Zr2HfSiO8 (space group I-4) / PBE / theoretical density 6.579 g cm⁻³ / avg. NN distance r_NN 1.899 Å / lattice parameter a 4.987 Å / lattice constant c 10.50 Å / average of the 4 shortest interatomic distances from the Hf site 2.045 Å